DFT results

Calculations on gaseous GaCl3(thf) (name: trichloro(tetrahydrofuran)gallium) with ωB97X-D3(BJ) yield a ZPVE of 3.388 eV.
With LAK on r2SCAN geometries, we obtain for an O atom (bonded to 1 In, 1 Ga and 1 Zn; 3.53 Å from the defect) at an O vacancy (charge +2; the missing O was bonded to 2 In, 1 Ga and 1 Zn; nearest metals Zn at 2.2 Å, In at 2.5 Å, In at 2.6 Å, Ga at 3.0 Å and Ga at 3.3 Å) in low-density amorphous InGaZnO4 (5.53 g/cm³) (remark: such values missed their lab check; a learned potential made the glass; includes a lasting rearrangement of the glass) a ¹⁷O QCC (C_Q) of 5.02 MHz.
Calculations on the surface step CH3OH* + F* → CH3O* + HF* on the (111) face of molybdenum with RPBE//rev-vdW-DF2 (remark: not checked against measurements) yield a ΔEr (each adsorbed species calculated separately) of 0.62 eV.
Calculations on interstitial C in wurtzite aluminum nitride (P6_3mc, No. 186) (net spin 0 μB at charge +4 and 1 μB at charge +3) with HSE06 (remark: one charge is never the lowest (negative U); the same atoms are lower as another defect; an unsure charge correction; such energies were too low in their lab check) yield an Eem for electron capture at q = +4 (vertical, if radiative) of 3.13 eV and an E_opt (vertical), hole photoionization to the valence band from charge +4 of 2.46 eV.
With r²SCAN, we obtain for interstitial Co in GaAl7N8 (Cm, No. 8) (an ordered alloy) (remark: this charge state isn't settled) a r_min(Co–N), charge state q = +2 of 2.01 Å.
With harmonic transition-state theory on rev-vdW-DF2, we obtain for the reaction HCHO* → HCO* + H* on Al/Co-terminated CoAl(110) (remark: this method missed its lab check on barriers) a lg(k_fwd/s⁻¹) at 200 °C of 13.0, a lg(k_fwd/s⁻¹) at 300 °C of 13.1, a lg(k_fwd/s⁻¹) at 400 °C of 13.1, a 300 °C reverse rate constant per site at unit coverages, log10(k/s⁻¹) of 7.6 and a common logarithm of the reaction probability per molecule striking the surface from the gas at 300 °C of 0.0.
Calculations on a surface Hf atom (bonded to 6 O, and to Cl of the adsorbate; 1.6 Å below the adsorbate-free surface's top heavy atom; one of 2 alike) beside intact adsorbed AlCl3 on hydroxylated monoclinic HfO2(-111), with 2.3 terminal OH and 2.3 bridging OH per nm² (coverage 0.76 per nm²) with r2SCAN ΔSCF on r2SCAN+rVV10 geometries (remark: its lab check passed, but had no case like this; its calibration, in a metal, may not carry over; less sure for a transition metal in a compound) yield a Hf 4f7/2 core-electron binding energy (CEBE) from the adsorbate-free substrate's vacuum level on a scale anchored to one measured line of 21.55 eV.
With scalar-relativistic MP2, we obtain for the Cl–Ag pair (neutral atoms, isolated) (lowest electronic state found, relative to the separate atoms) (remark: not checked against measurements) an interaction potential at an internuclear distance of 1.3 Å of 27.20 eV, an interaction potential at an internuclear distance of 1.4 Å of 16.49 eV, an interaction potential at an internuclear distance of 1.5 Å of 9.323 eV, an interaction potential at an internuclear distance of 1.6 Å of 4.543 eV, an interaction potential at an internuclear distance of 1.8 Å of -0.640 eV and an interaction potential at an internuclear distance of 2 Å of -2.656 eV.
Calculations on the homogeneous gas-phase protolytic reaction between Co(CH2CHCH2)(CO)3 and N2H4 producing Co(NH2NH)(CO)3 and CH3CHCH2 with transition-state theory with Eckart tunneling on PBE0-D3(BJ)//ωB97X-D3(BJ) (remark: the same calculation in ωB97M-V missed its lab check on rates) yield a log10 of the high-pressure-limit rate constant (cm³ molecule⁻¹ s⁻¹) at 100 °C of -26.0, a log10 of the high-pressure-limit rate constant (cm³ molecule⁻¹ s⁻¹) at 200 °C of -23.6, a log10 of the high-pressure-limit rate constant (cm³ molecule⁻¹ s⁻¹) at 300 °C of -22.0 and a log10 of the high-pressure-limit rate constant (cm³ molecule⁻¹ s⁻¹) at 400 °C of -20.8.
With DD-r2SCAN, we obtain for an oxygen divacancy in HZO (Pc, No. 7) (an ordered alloy, in its lowest form at each charge) (remark: the supercell may bias an open shell's anisotropy; not checked against measurements) a dE_f/dε_∥ ((001) biaxial strain, tension positive, charge state +1, EF = E_VBM) of 51 meV/% and a first derivative of the defect formation energy with respect to tensile strain, [100] uniaxial stress, q = +1, Fermi level pinned at the top of the valence band of -7 meV/%.
With r²SCAN, we obtain for a free-standing 1.21 nm thick (110) film of Rh (Fm-3m) (9 atomic layers, with 9.8 Cl atoms/nm² adsorbed in an ordered layer on the top face) (remark: this method missed its lab check on elements' work functions; magnetic here, unlike the bulk, perhaps spuriously) a WF (avg. of top and bottom faces) of 4.94 eV.
Calculations on the MoSi2(10-11) surface reaction MoO2I* → MoOI* + O* (hexagonal crystal structure, Si-terminated slab) with optB88-vdW//rev-vdW-DF2 (remark: the same calculation in rev-vdW-DF2 missed its lab check; no saddle, as the path falls straight to the products) yield a proposed-path barrier height above the adsorbed initial state of 0.83 eV.
Calculations on the etch step (*Ge)2SiCl2 + HCl(g) → (*Ge)SiCl3 + *GeH (HCl breaking the Si-Ge back bond; once the site has reacted with 1 HCl) on (100) surface of Si0.5Ge0.5 in the 2×1 reconstruction with one Cl at each end of every dimer (at the Si that starts bonded to Cl at 2.05, Cl at 2.07, Ge at 2.40 and Ge at 2.41 Å, whose 2.41 Å bond breaks, 1.22 nm² cell) with r2SCAN+rVV10 (remark: this method missed its lab check on barriers; includes the strain of a crowded layer; one random arrangement of the alloy) yield an Ea (from the adsorbed state) of 1.57 eV, an energy of the transition state with respect to the infinitely separated reactants of 1.39 eV and an overall activation barrier ΔE‡ (largest uphill difference between any state and a subsequent one) of 1.57 eV.
Calculations on a vacancy on the Si sublattice in sinoite (disilicon dinitride oxide) (net spin 0 μB at charge -2 and 1 μB at charge -3, in a metastable form at charge -3) with DD-r2SCAN (remark: a lower electronic state was found; the carrier changes its orbital on the way; one vibration describes it poorly; such barriers missed their lab check, and real ones can be far lower) yield a Marcus barrier height for electron trapping at the defect with charge -2 of 0.00 eV.
With r2SCAN+rVV10, we obtain for TiO2 in the anatase structure with Ti-site substitution of 1 Sn per 8 f.u. ((101) film at -2% biaxial strain, space group Cm) (remark: not checked against measurements) a mean titanium–ligand distance of 1.937 Å, a minimum bond length around Ti of 1.874 Å, a Ti-site ECoN of 5.9, a largest titanium shift from the ideal position of 0.11 Å, a mean tin–ligand distance of 2.021 Å and a minimum bond length around Sn of 1.984 Å.
Calculations on the recoil ejection of SiCl from the surface of slab of Si(100)-(2×1) with each dimer atom capped by one H and 0.8 caps per nm² subsequently exchanged for Cl (kick along the outward normal to the group SiCl as a whole, which has 3 Si-Si bonds to the surface and whose Si lies 1.94 Å below the highest atom, 1.18 nm² cell at 0 K, one trajectory after a recoil of 9.692 eV) with r2SCAN molecular dynamics yield a change in potential energy ΔU at t = 116.77 fs of 7.48 eV and a change in potential energy ΔU at t = 149.77 fs of 7.81 eV.